Computed values

Compound & System & Functional & Remark & Lowest principal static permittivity & Middle principal static permittivity & Highest principal static permittivity \\
\hline
Ruddlesden-Popper Sr3Ti2O7 with 1 La for Sr and 1 Na for Sr in 2 formula units & lowest arrangement found, stress-free, space group P1, the ideal Ruddlesden-Popper cell's axes a ≤ b, single domain at 0 K and fixed strain & r2SCAN+rVV10 with PBEsol's Born charges and ε∞ & this method missed its lab check; the cell is polar, so this may be a frozen ferroelectric's response & 21.5 & 99.6 & 130 \\
perovskite CaGeO3 & stress-free, space group Pnma, pseudocubic axes a ≤ b ≤ c, single domain at 0 K and fixed strain & PBEsol & - & 18.5 & 20.0 & 20.1 \\
TiO$_{2}$ in the rutile structure with Al on 4 of the Ti sites and vacancies on 2 of the O sites in 16 formula units & lowest arrangement found, stress-free, space group C2/m, the ideal rutile cell's axes a ≤ b, single domain at 0 K and fixed strain & LDA & the same calculation in r2SCAN+rVV10 missed its lab check; undoped rutile TiO2 comes out much too soft & 18.3 & 24.5 & 47.0 \\
4-formula-unit SrTiO$_{3}$ perovskite supercell with 1 Zr substituted for Ti & -2% biaxially strained (110) layer, P1 symmetry, pseudocubic setting with a ≤ b, single domain, fixed cell at 0 K & r2SCAN+rVV10 with PBEsol's Born charges and ε∞ & this method missed its lab check; for one orientation of the dopants; the cell is polar, so this may be a frozen ferroelectric's response; omits the quantum motion that keeps real SrTiO3 non-polar & 64.6 & 94.6 & 249 \\
perovskite modification of BiScO$_{3}$ & unstressed R3c cell, pseudocubic setting a ≤ b ≤ c, monodomain, constant strain, 0 K & PBEsol & not checked against measurements; the cell is polar, so this may be a frozen ferroelectric's response & 29.0 & 48.0 & 48.4 \\
8-formula-unit SrTiO$_{3}$ perovskite supercell with 2 Sn substituted for Ti & one quasi-random cell, stress-free, space group Cmc21, pseudocubic axes a ≤ b ≤ c, single domain at 0 K and fixed strain & r2SCAN+rVV10 with PBEsol's Born charges and ε∞ & this method missed its lab check; a very soft mode makes the permittivity uncertain along one axis; functionals disagree over twofold along one direction; the cell is polar, so this may be a frozen ferroelectric's response; its symmetry isn't settled; omits the quantum motion that keeps real SrTiO3 non-polar & 65.5 & 496 & 4270 \\
Al-doped rutile TiO$_{2}$ with 2 Al replacing Ti and 1 O vacancy per 8 formula units & lowest arrangement found, (110) film strained 50% of the way to the lattice of SnO2, space group P1, the ideal rutile cell's axes a ≤ b, single domain at 0 K and fixed strain & r2SCAN+rVV10 with PBEsol's Born charges and ε∞ & this method missed its lab check; functionals disagree on whether it's polar; the cell is polar, so this may be a frozen ferroelectric's response; undoped rutile TiO2 comes out much too soft & 49.2 & 73.4 & 130 \\
TiO$_{2}$ in the rutile structure with Ti partially replaced by Ga and Ta (1 and 1, respectively, in 8 formula units) & T = 0 K, single domain, strain fixed at the zero-stress geometry, most favorable configuration found, SG Cm, ideal rutile cell axes, a ≤ b & LDA & the same calculation in r2SCAN+rVV10 missed its lab check; the cell is polar, so this may be a frozen ferroelectric's response; undoped rutile TiO2 comes out much too soft & 101 & 105 & 158 \\